Simulation summary

Task: estimate the HSE06-D3(BJ)//r2SCAN+rVV10 result for the reaction Si2H6 → SiH2(SiH3)* + H* (opening one of the surface's Si-O bonds) on dehydrated a-SiO2 (1.4 free OH nm⁻², strained and exposed Si) (1.45 nm² of surface per supercell) (remark: r2SCAN+rVV10 missed its lab check on barriers; a lower, reacted state exists; one patch of a glass that a learned potential made; the slab has a lower form).
Answer: ΔE‡ (from the adsorbed state) 0.40 eV

Task: estimate the ωB97M-V//r2SCAN+rVV10 with a CCSD(T) cluster correction result for the reaction SnH4(g) + H* → SnH3* + H2(g) (exchange with a surface group; the molecule's Sn atom gives one of its own H atoms to the leaving group, and takes the surface's) at a surface Si atom on H-covered Si(110) (1.25 nm² cell) (remark: not checked against measurements).
Answer: transition-state energy relative to the adsorbed state 2.10 eV, E_TS − E(separated reactants) 1.88 eV, ΔE‡_rev (adsorbed products) 2.38 eV and overall energy barrier including desorption (largest rise from any state to a later one) 2.10 eV